DFT results

ZrHf₄C₂N₃ in I4mm, tetragonal, neutral antisite carbon on the nitrogen sublattice (C_N) (site 3 of 3), calculated in a cell of 50 atoms
functional: HISS
D(E) averaged from about 0.4 eV below to about 0.4 eV above EF: 0.192 states/eV per atom

Pb₄Li₄YGdCa₂ in C2/m, monoclinic
functional: r²SCAN
D(E) averaged from about 0.4 eV below to about 0.4 eV above EF: 0.387 states/eV per atom
degree of spin polarisation around EF: -4.03 %
highest spin moment of any atom: 7.206 μB
formation energy referenced to the P3̄m1 phases of CaYLi₂Pb₂ and CaGdLi₂Pb₂: -0.224 meV per atom

Pt5Ni7 in C2/m, Cu substituting for Ni (site 2 of 3), 1 in 21
functional: HSE
D(E) averaged from about 0.4 eV below to about 0.4 eV above EF: 0.297 states/eV per atom
degree of spin polarisation around EF: -23.25 %
total magnetic moment per cell: 24.6 μB
highest spin moment of any atom: 1.219 μB

TaNbV2N4 in P-6m2, F substituting for N (next to 3 Ta and 3 V), 1 in 16
functional: vdW-DF-cx
D(E) averaged from about 0.4 eV below to about 0.4 eV above EF: 0.416 states/eV per atom
degree of spin polarisation around EF: 14.11 %
total magnetic moment per cell: 1.559 μB
highest spin moment of any atom: 0.587 μB

PbAgCs₂Cl₆ in I4/mmm, tetragonal, neutral cesium vacancy defect (Vac_Cs), calculated in a cell of 40 atoms
functional: HSE
D(E) averaged from about 0.4 eV below to about 0.4 eV above EF: 0.122 states/eV per atom

Bi₂FeTi₃Sc₃ in P6̄2m, hexagonal
functional: WC
D(E) averaged from about 0.4 eV below to about 0.4 eV above EF: 1.141 states/eV per atom
degree of spin polarisation around EF: 1.75 %
highest spin moment of any atom: 0.394 μB

YNiO3 in R-3c
functional: SOGGA
D(E) averaged from about 0.4 eV below to about 0.4 eV above EF: 0.305 states/eV per atom
degree of spin polarisation around EF: -10.65 %
highest spin moment of any atom: 0.531 μB
lab value: YNiO3 (phase not stated): ordered moment 1.4 μB (for Ni, Ni2+ site, expanded octahedra, neutron diffraction)

Pd₆TaHf in P6₃/mmc, hexagonal, neutral carbon interstitial (Cᵢ), calculated in a cell of 32 atoms
functional: TM
D(E) averaged from about 0.4 eV below to about 0.4 eV above EF: 0.364 states/eV per atom

Ni₁₇Si in P6̄m2, hexagonal, dopants on mutually distant sites
functional: DFT-LDA
D(E) averaged from about 0.4 eV below to about 0.4 eV above EF: 1.601 states/eV per atom
degree of spin polarisation around EF: -47.36 %
total magnetic moment per cell: 15.82 μB
highest spin moment of any atom: 0.606 μB

Zr3TaSe8 in R-3m
functional: mBEEF
D(E) averaged from about 0.4 eV below to about 0.4 eV above EF: 0.310 states/eV per atom

WTaSe₄ in Pmma, orthorhombic
functional: rev-vdW-DF2
D(E) averaged from about 0.4 eV below to about 0.4 eV above EF: 0.497 states/eV per atom

AgPt₄ in R3̄m, rhombohedral, neutral platinum vacancy defect (Vac_Pt) (next to 3 Ag and 9 Pt), calculated in a cell of 35 atoms
functional: GGA-PBEsol
D(E) averaged from about 0.4 eV below to about 0.4 eV above EF: 1.186 states/eV per atom

AlB2-type MgB2 in P6/mmm
functional: MS-B86bl
D(E) averaged from about 0.4 eV below to about 0.4 eV above EF: 0.202 states/eV per atom

Pt₅Se₈Te₂ in P3m1, trigonal, substitutional chlorine impurity at the selenium site (Cl_Se) (site 2 of 8), substitution level 1/32
functional: OFR2
D(E) averaged from about 0.4 eV below to about 0.4 eV above EF: 0.337 states/eV per atom

YLa₂O₃ in P3̄m1, trigonal, neutral yttrium vacancy defect (Vac_Y), calculated in a cell of 24 atoms
functional: r²SCAN
D(E) averaged from about 0.4 eV below to about 0.4 eV above EF: 0.364 states/eV per atom

Au₂YSi₂ in I4/mmm, tetragonal, substitutional germanium impurity at the silicon site (Ge_Si), substitution level 1/10
functional: HSE12
D(E) averaged from about 0.4 eV below to about 0.4 eV above EF: 0.189 states/eV per atom

SnGe₅C₂ in Cm, monoclinic, substitutional silicon impurity at the carbon site (Si_C) (next to 2 Ge and 2 Sn), substitution level 1/8
functional: DFT-LDA
D(E) averaged from about 0.4 eV below to about 0.4 eV above EF: 0.054 states/eV per atom

Ni₄Pt₃ in R3m, rhombohedral, substitutional palladium impurity at the nickel site (Pd_Ni) (site 2 of 4), 6.25% Pd-doped
functional: GGA-PBEsol
D(E) averaged from about 0.4 eV below to about 0.4 eV above EF: 1.444 states/eV per atom
degree of spin polarisation around EF: -51.71 %
total magnetic moment per cell: 13.77 μB
highest spin moment of any atom: 0.811 μB

Ni₄Pd₂RuFeB₄ in Amm2, orthorhombic
functional: GGA-PBEsol
D(E) averaged from about 0.4 eV below to about 0.4 eV above EF: 0.770 states/eV per atom
degree of spin polarisation around EF: -3.51 %
highest spin moment of any atom: 1.588 μB
formation energy referenced to the Fmm2 phases of FePdNi₂B₂ and RuPdNi₂B₂: 5.446 meV per atom

Au₅Cu in P2/m, monoclinic
functional: mBEEF
D(E) averaged from about 0.4 eV below to about 0.4 eV above EF: 0.288 states/eV per atom

CaIrGa3 in I4mm
functional: GGA-PBEsol
D(E) averaged from about 0.4 eV below to about 0.4 eV above EF: 0.463 states/eV per atom

AlYGe in I4/mmm, tetragonal, substitutional lanthanum impurity at the yttrium site (La_Y), substitution level 1/10
functional: r2SCAN+SOC
D(E) averaged from about 0.4 eV below to about 0.4 eV above EF: 0.404 states/eV per atom

Ru₂CaP₂ in I4/mmm, tetragonal, neutral calcium vacancy defect (Vac_Ca), calculated in a cell of 25 atoms
functional: r²SCAN
D(E) averaged from about 0.4 eV below to about 0.4 eV above EF: 0.347 states/eV per atom

Ga₃Y₁₀As₃ in P6̄2m, hexagonal, neutral antisite gallium on the yttrium sublattice (Ga_Y) (8-fold site), calculated in a cell of 32 atoms
functional: DFT-LDA
D(E) averaged from about 0.4 eV below to about 0.4 eV above EF: 0.768 states/eV per atom

Zn₄AuIr₂ in Cmmm, orthorhombic, substitutional cadmium impurity at the zinc site (Cd_Zn) (11-fold site), substitution level 1/16
functional: vdW-DF2
D(E) averaged from about 0.4 eV below to about 0.4 eV above EF: 0.301 states/eV per atom

Ga₄Pt₆Sr in P6̄m2, hexagonal, substitutional lead impurity at the gallium site (Pb_Ga) (9-fold site), substitution level 1/12
functional: rVV10
D(E) averaged from about 0.4 eV below to about 0.4 eV above EF: 0.383 states/eV per atom

Mn2Fe2Ni3 in I4mm, Pt substituting for Ni (next to 4 Fe, 4 Mn and 4 Ni), 16.7% Pt
functional: GGA-PBEsol
remark: doubtful
D(E) averaged from about 0.4 eV below to about 0.4 eV above EF: 1.203 states/eV per atom
degree of spin polarisation around EF: 10.70 %
total magnetic moment per cell: 10.02 μB
highest spin moment of any atom: 2.512 μB

Ni₄Pt₂FeMn in Pmm2, orthorhombic, substitutional gold impurity at the platinum site (Au_Pt) (next to 4 Mn, 6 Ni and 2 Pt), substitution level 1/8
functional: r²SCAN
D(E) averaged from about 0.4 eV below to about 0.4 eV above EF: 0.493 states/eV per atom
degree of spin polarisation around EF: -39.05 %
total magnetic moment per cell: 42.73 μB
highest spin moment of any atom: 3.947 μB

V4Ga2BC in Pm
functional: MS-B86bl
D(E) averaged from about 0.4 eV below to about 0.4 eV above EF: 0.497 states/eV per atom

Hf₈B₅C₃ in I4/mmm, tetragonal
functional: DFT-LDA
D(E) averaged from about 0.4 eV below to about 0.4 eV above EF: 0.402 states/eV per atom

Pt₅S₄Se₃Te₃ in P1, triclinic, substitutional chlorine impurity at the sulfur site (Cl_S) (site 4 of 4), substitution level 1/8
functional: HSE06+D3(BJ)
D(E) averaged from about 0.4 eV below to about 0.4 eV above EF: 0.218 states/eV per atom

Mo₃TiSe₇Te in P1, triclinic
functional: vdW-DF-cx
D(E) averaged from about 0.4 eV below to about 0.4 eV above EF: 0.401 states/eV per atom